Relaxed structures from a DFT study of Mg on Zn's site at the perfect screw dislocation in ZnS (F-43m)

They can include metastable forms and reference structures, such as a clean host or a free molecule. Learned potentials proposed many of the starting structures, and made any amorphous part.

The defect in the dipole's cell (MgS288Zn287, charge -2), relaxed in r2SCAN:
576
Lattice="20.1315 -18.6379 1.9058 19.5898 18.6379 -1.9058 0 0 15.2456" pbc="T T T"
Zn 13.95 9.655 -0.689
Zn 27.185 9.746 -0.743
Zn 24.977 6.637 -0.646
S 24.98 8.969 -0.597
S 13.952 11.98 -0.64
S 22.779 5.846 -0.535
Zn 18.361 6.571 -0.53
S 18.365 8.904 -0.539
Zn 20.559 9.703 -0.509
S 20.551 12.033 -0.392
Zn 16.14 12.768 -0.438
Zn 22.745 12.834 -0.427
S 16.107 15.091 -0.186
S 22.698 15.162 -0.199
Zn 18.284 15.9 -0.13
S 1.88 -0.385 0.17
Zn 4.061 0.424 0.218
Zn 37.165 0.341 0.26
Zn 11.918 -2.742 0.396
S 34.977 -0.471 0.36
S 8.472 -0.349 0.409
S 4.031 2.75 0.444
S 29.585 -3.445 0.469
Zn 6.223 3.537 0.615
Zn 32.727 3.452 0.648
Zn 29.636 -5.772 0.745
S 6.226 5.868 0.66
Zn 30.481 0.389 0.788
S 32.713 5.789 0.79
S 30.512 2.709 0.86
Zn 8.435 6.616 0.878
Zn 10.636 9.731 0.935
Zn 28.293 6.617 1.028
Zn 9.796 -5.76 1.124
S 10.656 2.683 1.059
S 12.853 5.784 1.115
S 28.289 8.952 1.135
Zn 10.636 0.351 1.165
S 26.085 5.866 1.246
S 15.06 8.881 1.23
S 7.592 -6.557 1.312
Zn 12.864 3.445 1.264
Zn 26.085 3.537 1.294
Zn 15.056 6.55 1.277
Zn 23.869 9.737 1.325
S 9.807 -3.43 1.358
S 17.288 2.679 1.441
S 19.475 5.811 1.383
Zn 21.669 6.609 1.373
S 21.671 8.941 1.39
Zn 17.255 9.669 1.365
Mg 31.741 -2.692 1.49
S 28.321 -0.344 1.5
S 23.893 2.748 1.463
Zn 19.479 3.479 1.49
S 17.251 11.998 1.465
S 23.862 12.068 1.457
Zn 19.439 12.8 1.527
Zn 5.295 -2.664 1.64
S 15.132 -0.459 1.569
S 21.741 -0.386 1.735
Zn 17.316 0.349 1.655
Zn 23.923 0.422 1.686
Zn 21.58 15.935 1.736
S 19.397 15.127 1.756
S 19.661 -3.513 2.054
Zn 15.254 -2.764 2.071
Zn 21.845 -2.705 2.071
S 5.169 -0.357 2.107
S 38.303 -0.42 2.131
Zn 0.766 0.388 2.098
S 26.259 -3.455 2.205
Zn 19.746 -15.162 2.323
S 17.517 -6.638 2.343
S 24.126 -6.574 2.349
Zn 19.706 -5.839 2.282
S 13.085 -3.557 2.308
Zn 28.421 -2.62 2.259
Zn 33.846 0.334 2.324
Zn 7.345 0.447 2.316
S 17.554 -15.963 2.374
S 19.742 -12.829 2.428
Zn 21.937 -12.031 2.438
S 21.938 -9.699 2.42
Zn 17.523 -8.968 2.444
Zn 15.326 -12.083 2.534
Zn 24.136 -8.906 2.484
Zn 13.105 -5.871 2.55
Zn 26.329 -5.79 2.458
S 33.837 2.672 2.525
S 7.335 2.769 2.532
S 15.328 -9.752 2.577
S 31.65 -0.431 2.577
S 28.564 -9.685 2.671
S 30.768 -6.569 2.705
Zn 31.607 6.586 2.724
Zn 29.397 3.497 2.814
S 9.542 5.82 2.813
Zn 10.904 -8.917 2.864
Zn 9.54 3.483 2.92
S 29.4 5.831 2.908
S 11.74 8.921 2.873
S 10.904 -6.583 2.984
Zn 11.746 6.585 2.992
Zn 13.949 9.657 3.121
Zn 27.186 9.746 3.068
Zn 32.978 -5.86 3.161
Zn 6.474 -5.782 3.249
S 11.807 -0.517 3.216
S 13.972 2.652 3.202
S 27.195 2.77 3.191
S 16.167 5.777 3.198
Zn 24.978 6.638 3.165
S 24.98 8.969 3.214
S 13.953 11.982 3.172
Zn 16.168 3.443 3.325
S 22.78 5.847 3.276
Zn 18.362 6.571 3.281
S 18.366 8.904 3.272
Zn 20.56 9.703 3.302
S 32.993 -3.55 3.441
Zn 8.596 -2.617 3.412
Zn 13.982 0.309 3.425
Zn 27.203 0.449 3.407
S 20.594 2.716 3.408
Zn 22.784 3.516 3.365
S 20.552 12.034 3.419
Zn 16.141 12.769 3.376
Zn 22.746 12.834 3.384
S 6.422 -3.447 3.498
S 18.443 -0.419 3.59
S 25.028 -0.358 3.61
Zn 20.627 0.388 3.619
S 16.12 15.091 3.64
S 22.698 15.163 3.613
Zn 35.149 -2.761 3.661
Zn 18.293 15.903 3.688
Zn 18.548 -2.737 3.938
S 16.371 -3.544 3.995
S 22.964 -3.477 4.006
S 1.881 -0.383 3.982
Zn 4.063 0.425 4.03
Zn 25.15 -2.665 4.071
Zn 37.184 0.354 4.069
S 20.863 -15.921 4.215
S 20.82 -6.604 4.201
Zn 16.407 -5.867 4.245
Zn 23.013 -5.805 4.234
Zn 11.918 -2.742 4.207
S 35.001 -0.454 4.164
S 8.472 -0.349 4.22
Zn 16.445 -15.186 4.301
Zn 23.054 -15.121 4.258
S 23.051 -12.789 4.346
Zn 18.634 -12.063 4.34
S 18.635 -9.73 4.347
Zn 20.83 -8.935 4.318
S 29.682 -3.418 4.313
S 4.032 2.751 4.255
S 16.439 -12.852 4.424
S 25.252 -9.667 4.406
S 14.219 -6.651 4.444
S 27.456 -6.554 4.394
Zn 6.224 3.538 4.426
Zn 25.249 -12 4.458
Zn 14.218 -8.977 4.497
Zn 27.459 -8.891 4.549
Zn 32.726 3.457 4.465
S 6.225 5.868 4.472
Zn 29.66 -5.75 4.568
Zn 30.498 0.39 4.595
S 32.714 5.794 4.604
S 12.011 -9.718 4.74
S 30.513 2.713 4.682
Zn 8.435 6.616 4.689
Zn 10.635 9.725 4.748
Zn 28.293 6.621 4.844
Zn 9.796 -5.759 4.936
S 10.656 2.684 4.87
S 12.852 5.784 4.925
S 28.289 8.955 4.949
Zn 10.636 0.352 4.976
S 15.06 8.881 5.039
S 7.592 -6.556 5.123
Zn 12.864 3.446 5.075
Zn 26.083 3.54 5.108
S 26.085 5.869 5.059
Zn 15.056 6.55 5.087
Zn 23.87 9.736 5.136
S 9.807 -3.429 5.169
S 19.475 5.81 5.194
Zn 21.67 6.609 5.184
S 21.672 8.941 5.201
Zn 17.255 9.668 5.176
Zn 31.8 -2.729 5.32
S 28.334 -0.339 5.314
S 17.288 2.679 5.252
S 23.892 2.75 5.275
Zn 19.479 3.479 5.3
S 17.252 11.997 5.277
S 23.862 12.068 5.268
Zn 19.44 12.799 5.338
S 15.132 -0.458 5.38
Zn 5.295 -2.664 5.451
S 21.74 -0.384 5.547
Zn 17.315 0.349 5.465
Zn 23.921 0.425 5.498
Zn 21.583 15.935 5.549
S 19.401 15.125 5.572
S 19.662 -3.511 5.865
Zn 15.254 -2.764 5.882
Zn 21.845 -2.704 5.882
S 5.169 -0.357 5.919
S 38.308 -0.417 5.944
Zn 0.77 0.39 5.911
S 26.292 -3.446 6.016
Zn 19.753 -15.156 6.135
Zn 19.707 -5.838 6.093
S 13.085 -3.557 6.119
Zn 28.468 -2.612 6.082
Zn 33.845 0.311 6.118
Zn 7.345 0.447 6.128
S 17.562 -15.953 6.185
S 19.747 -12.823 6.239
Zn 21.942 -12.027 6.249
S 21.943 -9.694 6.231
S 17.518 -6.637 6.155
S 24.135 -6.568 6.16
Zn 15.328 -12.081 6.346
Zn 17.525 -8.966 6.256
Zn 24.141 -8.901 6.295
Zn 26.338 -5.782 6.269
S 31.668 -0.514 6.337
S 33.833 2.655 6.333
S 7.335 2.769 6.343
S 15.329 -9.75 6.389
Zn 13.105 -5.87 6.362
S 28.562 -9.686 6.482
S 30.766 -6.578 6.524
Zn 31.607 6.586 6.538
Zn 29.397 3.496 6.629
S 9.541 5.819 6.624
Zn 10.904 -8.915 6.676
Zn 9.54 3.481 6.732
S 29.399 5.829 6.723
S 11.741 8.916 6.684
S 10.904 -6.582 6.796
Zn 11.747 6.581 6.803
Zn 13.949 9.655 6.93
Zn 27.186 9.746 6.882
Zn 32.969 -5.869 6.967
S 11.807 -0.517 7.027
S 13.971 2.652 7.013
S 27.194 2.771 7.003
S 16.167 5.775 7.008
Zn 24.977 6.638 6.978
S 24.98 8.97 7.026
S 13.952 11.981 6.977
Zn 6.475 -5.782 7.061
Zn 16.167 3.441 7.135
S 22.779 5.848 7.088
Zn 18.362 6.57 7.092
S 18.366 8.902 7.083
Zn 20.56 9.702 7.113
S 32.952 -3.557 7.223
Zn 8.596 -2.618 7.223
Zn 13.982 0.309 7.236
Zn 27.204 0.45 7.216
S 20.593 2.716 7.219
Zn 22.783 3.517 7.177
S 20.553 12.032 7.231
Zn 16.14 12.768 7.185
Zn 22.746 12.833 7.195
S 6.422 -3.447 7.31
S 18.442 -0.419 7.401
S 25.029 -0.358 7.419
Zn 20.625 0.388 7.43
S 16.105 15.09 7.442
S 22.7 15.162 7.425
Zn 35.121 -2.764 7.462
Zn 18.282 15.9 7.497
Zn 18.547 -2.737 7.748
S 16.37 -3.545 7.806
S 22.969 -3.476 7.813
S 1.882 -0.384 7.795
Zn 4.063 0.424 7.842
Zn 25.157 -2.666 7.874
Zn 37.177 0.349 7.88
S 20.865 -15.92 8.028
S 20.821 -6.603 8.011
Zn 23.015 -5.805 8.044
Zn 11.918 -2.742 8.019
S 34.993 -0.46 7.973
S 8.471 -0.35 8.031
Zn 16.44 -15.192 8.112
Zn 23.056 -15.12 8.07
Zn 20.83 -8.935 8.129
Zn 16.407 -5.867 8.056
S 29.668 -3.427 8.145
S 4.031 2.75 8.067
S 16.437 -12.857 8.235
S 23.051 -12.789 8.158
Zn 18.633 -12.065 8.152
S 18.635 -9.732 8.159
S 25.252 -9.668 8.218
S 27.454 -6.557 8.207
Zn 6.223 3.536 8.238
Zn 25.249 -12.001 8.27
Zn 14.218 -8.978 8.309
S 14.218 -6.651 8.256
Zn 32.725 3.445 8.272
S 6.224 5.866 8.283
Zn 27.458 -8.894 8.361
Zn 29.658 -5.758 8.385
Zn 30.497 0.354 8.385
S 32.712 5.784 8.414
S 30.516 2.685 8.483
Zn 8.434 6.612 8.501
S 12.011 -9.718 8.552
Zn 10.634 9.717 8.56
Zn 9.796 -5.76 8.748
S 10.655 2.682 8.681
S 12.852 5.781 8.736
Zn 28.293 6.617 8.658
Zn 10.636 0.35 8.787
S 15.061 8.876 8.846
S 28.289 8.952 8.761
S 7.592 -6.556 8.935
Zn 12.864 3.443 8.886
Zn 26.082 3.538 8.92
S 26.084 5.867 8.871
Zn 15.056 6.546 8.897
Zn 23.868 9.736 8.948
S 9.807 -3.43 8.981
S 19.474 5.81 9.006
Zn 21.669 6.609 8.996
S 21.671 8.941 9.013
Zn 17.255 9.667 8.986
Zn 31.778 -2.74 9.125
S 28.329 -0.349 9.122
S 17.287 2.679 9.064
S 23.891 2.749 9.086
Zn 19.478 3.479 9.112
S 17.252 11.995 9.085
S 23.862 12.068 9.08
Zn 19.44 12.798 9.149
S 15.131 -0.459 9.191
Zn 5.296 -2.665 9.263
Zn 17.315 0.349 9.277
Zn 23.92 0.424 9.307
S 21.739 -0.385 9.357
S 19.397 15.124 9.378
Zn 21.58 15.934 9.359
S 19.66 -3.513 9.674
Zn 15.253 -2.764 9.693
Zn 21.843 -2.705 9.687
S 5.168 -0.358 9.731
Zn 0.765 0.387 9.722
S 26.278 -3.451 9.827
S 38.302 -0.42 9.756
Zn 19.749 -15.159 9.946
Zn 19.705 -5.839 9.903
S 13.085 -3.558 9.931
Zn 28.452 -2.622 9.904
Zn 33.839 0.305 9.928
Zn 7.344 0.445 9.94
S 17.558 -15.957 9.996
S 21.94 -9.697 10.042
S 17.517 -6.639 9.965
S 24.13 -6.571 9.971
S 19.744 -12.826 10.051
Zn 21.939 -12.03 10.061
Zn 17.523 -8.969 10.067
Zn 24.138 -8.904 10.107
Zn 26.333 -5.786 10.08
S 31.663 -0.523 10.146
S 33.83 2.649 10.144
Zn 15.325 -12.086 10.157
S 15.327 -9.754 10.2
Zn 13.105 -5.872 10.173
S 7.334 2.767 10.155
S 28.561 -9.69 10.294
S 30.765 -6.587 10.337
Zn 31.606 6.579 10.347
Zn 29.402 3.477 10.434
S 9.54 5.815 10.436
Zn 10.903 -8.917 10.489
Zn 9.54 3.479 10.543
S 29.401 5.815 10.532
S 11.741 8.91 10.497
S 10.903 -6.584 10.608
Zn 11.746 6.576 10.615
Zn 13.951 9.643 10.738
Zn 27.184 9.746 10.693
Zn 32.969 -5.878 10.775
S 11.807 -0.518 10.839
S 13.971 2.651 10.825
S 27.194 2.765 10.813
S 16.166 5.776 10.821
Zn 24.976 6.638 10.789
S 24.979 8.969 10.838
S 13.957 11.966 10.778
Zn 6.474 -5.782 10.872
Zn 16.167 3.442 10.948
S 22.778 5.847 10.9
Zn 18.361 6.571 10.905
S 18.365 8.903 10.895
Zn 20.559 9.702 10.925
S 32.947 -3.566 11.014
Zn 8.596 -2.618 11.035
Zn 13.982 0.308 11.048
Zn 27.201 0.443 11.023
S 20.592 2.715 11.031
Zn 22.782 3.516 10.988
S 20.552 12.032 11.042
Zn 16.14 12.765 10.994
Zn 22.745 12.833 11.007
S 6.423 -3.447 11.122
S 18.442 -0.42 11.213
S 25.024 -0.36 11.229
Zn 20.625 0.387 11.241
S 16.108 15.088 11.245
S 22.698 15.162 11.236
Zn 35.115 -2.769 11.27
Zn 18.283 15.899 11.305
S 16.37 -3.546 11.618
S 22.955 -3.48 11.622
Zn 18.547 -2.738 11.559
S 1.878 -0.385 11.606
Zn 25.139 -2.669 11.679
Zn 37.17 0.345 11.692
Zn 4.06 0.423 11.653
S 20.862 -15.922 11.839
S 20.816 -6.607 11.822
Zn 11.918 -2.742 11.83
S 34.985 -0.464 11.787
S 8.472 -0.35 11.843
Zn 16.436 -15.197 11.924
Zn 23.053 -15.123 11.882
Zn 20.826 -8.938 11.941
Zn 16.406 -5.869 11.867
Zn 23.009 -5.809 11.854
S 4.029 2.749 11.878
S 16.434 -12.861 12.046
S 23.048 -12.792 11.969
Zn 18.63 -12.068 11.963
S 18.632 -9.735 11.97
S 25.249 -9.672 12.029
S 27.449 -6.562 12.018
S 29.661 -3.436 11.953
Zn 6.221 3.534 12.049
Zn 25.247 -12.004 12.081
Zn 14.216 -8.981 12.119
S 14.218 -6.654 12.067
Zn 32.722 3.439 12.083
S 6.222 5.864 12.095
Zn 27.455 -8.898 12.172
Zn 29.654 -5.766 12.195
Zn 30.495 0.333 12.21
S 32.711 5.778 12.225
S 30.516 2.668 12.295
Zn 8.432 6.608 12.312
S 12.01 -9.724 12.363
Zn 10.631 9.71 12.371
S 10.655 2.682 12.494
S 12.852 5.782 12.55
Zn 28.292 6.616 12.462
Zn 9.795 -5.76 12.559
Zn 10.636 0.35 12.599
S 28.289 8.951 12.57
S 7.591 -6.556 12.746
Zn 12.864 3.444 12.699
Zn 26.082 3.537 12.728
S 26.084 5.866 12.681
Zn 15.056 6.549 12.711
S 15.058 8.88 12.663
S 9.807 -3.43 12.793
S 19.474 5.81 12.818
Zn 21.668 6.609 12.808
S 21.67 8.941 12.824
Zn 17.254 9.667 12.798
Zn 23.868 9.736 12.759
Zn 31.777 -2.766 12.926
S 28.322 -0.36 12.93
S 17.287 2.679 12.876
S 23.891 2.748 12.897
Zn 19.479 3.478 12.924
S 17.25 11.997 12.898
S 23.862 12.068 12.892
S 15.132 -0.459 13.003
Zn 19.439 12.799 12.96
Zn 5.295 -2.665 13.074
Zn 17.315 0.348 13.089
Zn 23.919 0.422 13.119
S 21.738 -0.387 13.169
S 19.397 15.125 13.189
Zn 21.58 15.934 13.17
S 19.658 -3.514 13.487
Zn 15.254 -2.765 13.505
Zn 21.841 -2.706 13.501
S 5.168 -0.357 13.542
Zn 0.761 0.385 13.534
S 26.252 -3.459 13.629
S 38.297 -0.422 13.568
Zn 19.704 -5.841 13.715
S 13.085 -3.558 13.742
Zn 28.422 -2.638 13.698
Zn 33.832 0.299 13.746
S 17.554 -15.961 13.808
Zn 19.746 -15.162 13.757
S 17.515 -6.641 13.777
S 24.122 -6.576 13.782
Zn 7.344 0.446 13.751
S 19.741 -12.829 13.862
Zn 21.936 -12.033 13.872
S 21.937 -9.7 13.854
Zn 17.521 -8.971 13.878
Zn 24.135 -8.908 13.918
Zn 26.323 -5.792 13.888
Zn 15.323 -12.089 13.968
S 15.326 -9.757 14.012
Zn 13.105 -5.872 13.984
S 31.659 -0.542 13.982
S 33.827 2.644 13.958
S 7.335 2.768 13.966
S 28.558 -9.695 14.105
S 30.763 -6.596 14.145
Zn 29.397 3.486 14.234
S 9.541 5.818 14.248
Zn 31.606 6.582 14.156
Zn 10.903 -8.918 14.298
S 29.399 5.821 14.339
S 11.741 8.915 14.31
S 10.903 -6.585 14.418
Zn 9.54 3.481 14.355
Zn 11.746 6.58 14.428
Zn 32.976 -5.909 14.576
S 13.971 2.652 14.637
S 27.194 2.766 14.622
S 16.166 5.777 14.633
Zn 6.474 -5.782 14.684
S 11.808 -0.517 14.651
S 32.962 -3.609 14.789
Zn 8.596 -2.618 14.846
Zn 27.201 0.445 14.831
S 20.593 2.715 14.843
Zn 16.167 3.442 14.759
Zn 22.783 3.516 14.8
S 6.422 -3.447 14.933
Zn 13.982 0.309 14.86
S 18.443 -0.42 15.025
S 25.026 -0.361 15.041
Zn 35.114 -2.781 15.075
Zn 20.626 0.387 15.053
S 16.371 -3.546 15.43
S 22.956 -3.48 15.437
Zn 18.548 -2.738 15.372
Zn 25.141 -2.67 15.494
S 20.86 -15.924 15.65
S 20.816 -6.607 15.634
Zn 16.434 -15.199 15.735
Zn 23.051 -15.124 15.693
Zn 16.406 -5.868 15.679
Zn 23.009 -5.809 15.667
S 23.047 -12.793 15.78
Zn 18.629 -12.069 15.775
S 18.632 -9.736 15.782
S 25.245 -9.675 15.84
Zn 20.826 -8.938 15.752
S 27.437 -6.571 15.827
S 16.433 -12.863 15.858
Zn 25.245 -12.006 15.892
Zn 14.217 -8.98 15.93
S 14.218 -6.653 15.878
Zn 27.452 -8.905 15.983
S 12.01 -9.721 16.174
